Computed values

formula & symmetry & system & method & density of states N(E) averaged over approximately EF ± 0.2 eV [states/eV per atom] \\
\hline
(11-20)-oriented RhPd surface & P3m1 & 9.5 Å thin film & DFT-HSE06 & 0.936 \\